First-principles data

Task: estimate the PBE result for GaMn₃N [Pm3̄m].
Answer: formation energy per atom -0.31 eV per atom

Q: What does PBEsol give for PbSi4C5 [I-4m2]?
A: The formation energy per atom is 0.18 eV per atom.